DFT results

Within r2SCAN, 4H-SiC (P63mc) with Tl on 2.78% of the C sites (1.3×10²¹ cm⁻³) (periodic array of neutral dopants, site beside 4 Si (hexagonal), at the undoped r2SCAN lattice, site symmetry 3m, no spin-orbit coupling) (remark: not checked against measurements; another form is close in energy, and other methods may prefer it) is found to have a v/v0 of the valence band, unfolded, at the energy one hole per dopant would reach of 0.91, a spectral weight retained by the unfolded valence band at the level one hole per dopant would reach of 76 %, a share of the band on Tl in the valence band at the level that one hole per dopant would reach of 0.4 % and a percentage of valence-band character on the replaced atom in the pristine host at the Fermi energy set by one hole per dopant of 2.1 %.